* Rb2N3I (space group No. 127), substitutional Se impurity at the N site (Se_N) (5-fold site), 1 in 12: SevenNet-0 (machine-learned potential) substitution energy 0.6 eV